Computed values

Compound; Space group; Case; Functional; Average κL at 30 K (BTE, r2SCAN) [W/(m K)]; Lattice contribution to the thermal conductivity along the least conducting axis at 30 K, calculated by solving the BTE with the r²SCAN functional [W/(m K)]; Ratio of maximum to minimum directional lattice thermal conductivity at 30 K from the Boltzmann transport equation with the r2SCAN functional; Mean ratio of phonon line width to phonon frequency at 30 K (DFT-BTE, r2SCAN) [%]; Ratio of coherence conductivity κc to total lattice thermal conductivity κL at 30 K (BTE with the r2SCAN functional) [%]
KGe3As3; Pnma; temperature: 30; Boltzmann equation in r2SCAN+rVV10; 41.53; 6.77; 13.72; 0.06; 0.04